Cr solute at the Σ11 (113)/[1-10] symmetrical tilt grain boundary of bcc Mo, replacing Mo at the most open boundary site, coverage of one solute atom per 0.99 nm² by r²SCAN (remark: this method missed its lab check) => energy change on moving the solute from a substitutional site in bulk Mo to the segregation site -0.30 eV